Simulation summary

Calculations on BaSc2O2 (I4/mmm) with MACE-MPA-0 (machine-learned potential) yield an energy of formation of -2.3 eV per atom.